Calculated properties

L12 Pt3Sn (Pm-3m), -0.5% biaxial strain in the (111) plane / vdW-DF-C09 / lowest optical phonon at the zone centre (negative if imaginary) 87.75 cm⁻¹
MnS2 (R-3m), +3.6% biaxial strain in the (0001) plane / DFT (LDA) / lowest optical phonon at the zone centre (negative if imaginary) 268.1 cm⁻¹
AgIn4LaS8 (R3m) / DFT (PBEsol) / volume 24 Å³/atom
CGe2Pb2Si3 (C2) / PET-MAD-S 1.6 (machine-learned potential) / formation energy 0.4 eV/atom
Ag2Cu5 (I4/mmm) / EAM (force field) / shear modulus (Hill average) 29.18 GPa / Young's modulus (Hill average) 80.69 GPa / elastic constant C11 139.8 GPa / elastic constant C12 84.53 GPa / elastic constant C13 122.1 GPa / elastic constant C33 154.1 GPa
AlB3GaN5 (R3m) / DFT (r2SCAN) / calculated smallest direct gap 3.981 eV
Al2GaP3 (P3m1), -3.6% biaxial strain in the (0001) plane, other dimensions held / WC / calculated band gap 1.2 eV
Sc6As2PSe3 (C2/m) / PET-OMat-S (machine-learned potential) / formation energy -1.5 eV/atom
GeO8Sn3 (P-4m2), -1% biaxial strain in the (110) plane / DFT (PBEsol) / calculated smallest direct gap 1.605 eV
FrLaS2 (P63/mmc), on the lattice of FrLuS2 / hybrid DFT (HSE06) / calculated band gap 2.9 eV
AgBaBi (P-6m2), on the lattice of BaAgSb / DFT (r2SCAN) / calculated band gap 0.0 eV
MgSnPbAs2 (Cm) / DFT (r2SCAN) / density of states within about 0.4 eV of the Fermi level 0.217 states/eV per atom / highest zone-centre vibration of the computed cell 204.5 cm⁻¹ / energy of mixing from MgSn2As2 and MgPb2As2 in the R-3m structure 3.484 meV/atom
Co2RhNi3Zn6 (Immm) / DFT (PBEsol) / longitudinal speed of sound in a polycrystal 5.494 km/s / transverse speed of sound in a polycrystal 2.819 km/s / elastic Debye temperature 414.2 K
CoMo2Ti3 (P4/mmm) / PET-OMat-S (machine-learned potential) (remark: without LO-TO splitting) / highest zone-center phonon 274 cm-1
Al4As2GaSb3 (I-4m2) / DFT (PBEsol) / calculated band gap 0.9 eV
palladium silicide (Pd2Si) (I4/mmm) / vdW-DF2 / density of states within about 0.2 eV of the Fermi level 0.454 states/eV per atom / mean Fermi velocity 6.460 10⁵ m/s / shear modulus (Hill average) 25.39 GPa / Young's modulus (Hill average) 70.71 GPa / Poisson's ratio (Hill average) 0.392 / longitudinal speed of sound in a polycrystal 4.125 km/s
AlIn3Se6 (R3), on the lattice of In3AlS6 / DFT (r2SCAN) / mean distance to the nearest neighbour 2.476 Å / mean distance from the Se site to its 4 nearest neighbours 2.591 Å
AlAsHNa (P63mc), +2% uniaxial strain along [11-20] / DFT (PBEsol) / lowest optical phonon at the zone centre (negative if imaginary) 57.17 cm⁻¹ / mean electronic relative permittivity 6.731 / long-wavelength refractive index (mean over directions) 2.595
Al4Cu (R-3m) / PET-OMat-S (machine-learned potential) / bulk modulus 88 GPa
rock-salt cadmium sulfide / DFT (LDA) / highest zone-centre vibration of the computed cell 256.4 cm⁻¹
AlAu4Ga3Mg4 (P-43m) / SCAN (remark: doubtful: it includes the strain energy of another functional's geometry) / formation energy -0.6 eV/atom
Pb3STe3Zn (R3m) / DFT (PBEsol) / volume 28 Å³/atom
Br2I2In2KNa (P2/m) / TASK / hole mass (harmonic mean over directions) 1.012 m_e
BeHgMg2S4 (R3m) / r2SCAN+rVV10+SOC / volume 21 Å³/atom